{"compound": "regular As-As bond near the Al₂O₃/As-terminated In₀.₅Ga₀.₅As(001) interface", "system": "1.2 Å into the In0.5Ga0.5As from interface 2, the lower As-terminated (001) face of In0.5Ga0.5As against Al2O3, at a site bonded to 1 Al + 1 As + 1 Ga + 1 In", "method": "hybrid DFT (HSE06)", "remark": "one site in one model; one charge is only metastable; a lower state of another sort isn't counted; includes a wider rearrangement of the stack; this method missed its lab check; includes rebonding", "defect level above the In₀.₅Ga₀.₅As VBM for a change of charge from +1 to 0 with atoms frozen in the initial-state geometry [eV]": 0.45, "relaxation energy after the vertical transition from charge +1 to 0 [eV]": 0.67, "configuration-coordinate difference ΔQ between the +1 and 0 charge states [amu^½ Å]": 19.4}